Simulation summary

r2SCAN+rVV10//PBE0-D3(BJ) gives the gas-phase reaction CH3CH2N(CH3)CH3 → CH3CH2NCH3 + CH3 (remark: not checked against measurements) an enthalpy of reaction at 298 K of 287.1 kJ/mol. CCSD(T)//ωB97X-D3(BJ) predicts that the formation of RuH(CH₂CHCH₂)₂(OH) from Ru(CH₂CHCH₂)₂ and H₂O by gas-phase oxidative addition (remark: the same calculation in ωB97M-V missed its lab check on transition metals' reaction enthalpies) has a ΔH_rxn at 298 K of -47.1 kJ/mol. ωB97M-V//ωB97X-D3(BJ) predicts that the gas-phase abstraction Sc(Me-amd)Cp2 + OH → Sc(CH3NC(CH2)NCH3)Cp2 + H2O (Me-amd: N,N'-dimethylacetamidinate) (remark: this method missed its lab check on transition metals' reaction enthalpies) has a ΔH_rxn at 298 K of -84.9 kJ/mol, a ΔrG(100 °C, 1 bar) of -83.8 kJ/mol, a ΔrG(200 °C, 1 bar) of -84.0 kJ/mol, a ΔrG(300 °C, 1 bar) of -84.4 kJ/mol and a ΔrG(400 °C, 1 bar) of -84.8 kJ/mol. PBE0-D3(BJ)//ωB97X-D3(BJ) predicts that the vapor-phase conversion of GaHF₂ and SiH₄ into GaH₂F and SiH₃F by exchange of ligands (remark: not checked against measurements) has a ΔH_rxn at 298 K of -32.8 kJ/mol. PBE0-D3(BJ)//ωB97X-D3(BJ) predicts that the vapor-phase conversion of BCl₂CH₃ and Al(CH₃)₃ into BCl(CH₃)₂ and Al(CH₃)₂Cl by exchange of ligands (remark: not checked against measurements) has a ΔH_rxn at 298 K of -95.8 kJ/mol. PBE0-D3(BJ)//ωB97X-D3(BJ) predicts that the gas-phase ligand exchange MoO2(acac)2 + SiH(CH3)3 → MoH(O)2(acac) + Si(CH3)3(OC(CH3)(CHC(CH3)(O))) (acac: acetylacetonate) (remark: not checked against measurements) has a ΔH_rxn at 298 K of 62.6 kJ/mol. PBE0-D3(BJ)//ωB97X-D3(BJ) predicts that the gas-phase silylation Sb(N(CH3)2)3 + SiH4 → Sb(N(CH3)2)2(SiH3) + HN(CH3)2 (remark: not checked against measurements) has a ΔH_rxn at 298 K of -7.7 kJ/mol. ωB97M-V//ωB97X-D3(BJ) predicts that the gas-phase protolysis of the antimony complex Sb(N(CH₃)₂)3 by HCl to give Sb(N(CH₃)₂)2Cl + HN(CH₃)₂ has a ΔH_rxn at 298 K of -81.8 kJ/mol, a ΔrG(100 °C, 1 bar) of -96.1 kJ/mol, a ΔrG(200 °C, 1 bar) of -100.0 kJ/mol, a ΔrG(300 °C, 1 bar) of -103.7 kJ/mol and a ΔrG(400 °C, 1 bar) of -107.4 kJ/mol. r2SCAN-D4//ωB97X-D3(BJ) predicts that the gas-phase oxidative addition Ir(C2H4)Cp + CH4 → IrH(C2H4)(CH3)Cp (remark: the same calculation in ωB97M-V missed its lab check on transition metals' reaction enthalpies) has a ΔH_rxn at 298 K of -102.4 kJ/mol. PBE0-D3(BJ)//ωB97X-D3(BJ) predicts that the gas-phase conversion of Al(C₂H₅)₃ to Al(C₂H₅)₂(CH₃S) via protonolysis by CH₃SH with release of C₂H₆ has a ΔH_rxn at 298 K of -124.7 kJ/mol. ωB97M-V//ωB97X-D3(BJ) predicts that vapor-phase GeH₄ addition to MoO₂Cl₂ producing Mo(GeH₃O)(OH)Cl₂ (remark: not checked against measurements) has a ΔH_rxn at 298 K of -40.3 kJ/mol, a ΔrG(100 °C, 1 bar) of 1.2 kJ/mol, a ΔrG(200 °C, 1 bar) of 13.2 kJ/mol, a ΔrG(300 °C, 1 bar) of 24.9 kJ/mol and a ΔrG(400 °C, 1 bar) of 36.6 kJ/mol. PBE0-D3(BJ)//ωB97X-D3(BJ) gives the gas-phase insertion SiH(CH3)3 + GeH2 → CH3Si(CH3)2GeH3 a ΔH_rxn at 298 K of -189.2 kJ/mol. CCSD(T)//ωB97X-D3(BJ) gives the vapor-phase conversion of Mo(CH₃)Cl₄ and Al(CH₃)₃ into Mo(CH₃)₂Cl₃ and Al(CH₃)₂Cl by exchange of ligands (remark: not checked against measurements) a ΔH_rxn at 298 K of -92.1 kJ/mol. ωB97M-V//ωB97X-D3(BJ) predicts that the gas-phase reaction between SiHCl₃ and SiHCl yielding the insertion product SiHCl₂SiHCl₂ has a ΔH_rxn at 298 K of -170.8 kJ/mol, a ΔrG(100 °C, 1 bar) of -108.7 kJ/mol, a ΔrG(200 °C, 1 bar) of -91.2 kJ/mol, a ΔrG(300 °C, 1 bar) of -73.7 kJ/mol and a ΔrG(400 °C, 1 bar) of -56.3 kJ/mol. CCSD(T)//ωB97X-D3(BJ) predicts that the vapor-phase conversion of HfF₄ and BCl₃ into HfClF₃ and BCl₂F by exchange of ligands (remark: not checked against measurements) has a ΔH_rxn at 298 K of -38.7 kJ/mol. r2SCAN-D4//ωB97X-D3(BJ) predicts that the gas-phase protolysis SiH3N(CH3)2 + CH3CH(CH3)OH → SiH3OCH(CH3)2 + HN(CH3)2 has a ΔH_rxn at 298 K of -41.9 kJ/mol.